Computed values

m-O2Zr, at 7.5 GPa
functional: PBE
relative enthalpy ΔH vs. the P42/nmc polymorph: -15.99 meV atom⁻¹

Se2Ti (space group No. 29), at 2 GPa
functional: SevenNet-0 (machine-learned potential)
relative enthalpy ΔH vs. the P42/nmc polymorph: -54.31 meV atom⁻¹

S2Ti (space group No. 225), at 4 GPa
functional: MACE-MPA-0 (machine-learned potential)
relative enthalpy ΔH vs. the P42/nmc polymorph: 0.000 meV atom⁻¹